Computed values

## ion-pair production in the gas phase (e + MnI₃ → MnI₂⁺ + I⁻ + e)
PBE0-D3(BJ)//ωB97X-D3(BJ) results
remark: not checked against measurements
thermochemical onset at 0 K: 7.30 eV